We ran r²SCAN on ordered InP0.5Sb0.5(1 0 0) (space group Ima2, no. 46) (10.9 Å film) and found that its electron affinity is 4.10 eV. We ran HISS+SOC on Co2N2Sr(1 0 0) (space group I4/mcm, no. 140) (12.0 Å film) and found that its electron affinity is 2.65 eV. When a film, in (001) orientation, of BiBrMnSe2 (about 13 Å thick, with Sb for the outermost Bi) is calculated with r²SCAN, the electron affinity is 4.26 eV. We ran rev-vdW-DF2 on ordered In0.8Ga0.2N(1 0 0) (space group Imm2, no. 44) (6.9 Å film) and found that its electron affinity is 4.83 eV. We ran r2SCAN+SOC on the (100) surface of Ga2AlN2P (space group Imm2) (5.1 Å film) and found that its electron affinity is 3.92 eV. We ran HSEsol on Pb3S4Sn(0 1 0) (space group P2_1/m, no. 11) (10.3 Å film) and found that its electron affinity is 3.54 eV. When the (001) surface of SnGe2 (space group I41/amd) (9.0 Å film, hydrogen-capped) is calculated with r²SCAN, the electron affinity is 4.00 eV. When the (001) surface of SnF3 (space group Fm-3m) (4.3 Å film) is calculated with HSEsol, the electron affinity is 4.42 eV. We ran r2SCAN+rVV10 on rhombohedral BaBiO3(11-20) (9.3 Å film) and found that its electron affinity is 4.49 eV. When N2STi2(0 1 0) (space group Cmc2_1, no. 36) (8.9 Å film) is calculated with HSE, the electron affinity is 3.82 eV. We ran HSE on Ag2CdS2Se2Si(1 1 0) (space group Fmm2, no. 42) (8.5 Å film) and found that its electron affinity is 5.06 eV. When the (10-10) surface of Zn6S5Se (space group P31m) (5.7 Å film) is calculated with HSE, the electron affinity is 3.05 eV. When ClCs5F4(1 0 0) (space group C2/m, no. 12) (12.5 Å film) is calculated with HISS, the electron affinity is 0.49 eV. When a sheet of Ge2SeTe (space group P21/m) (1 layer) is calculated with DFT-LDA, the electron affinity is 3.85 eV. When the (11-20) surface of Ba3Se2Po (space group P-3m1) (9.5 Å film) is calculated with optB88-vdW, the electron affinity is 2.50 eV. We ran GGA-PBEsol on FH2ORb(0 1 0) (space group Pnma, no. 62) (6.2 Å film) and found that its electron affinity is 1.26 eV.